{"compound": "In₄Au₈Zr₇Hf", "space_group": "Amm2, #38", "method": "r2SCAN+rVV10", "density of states within about 0.4 eV of the Fermi level [states/eV per atom]": 0.543, "energy of mixing from Hf2Au2In and Zr2Au2In in the P42/mnm structure [meV/atom]": 0.192}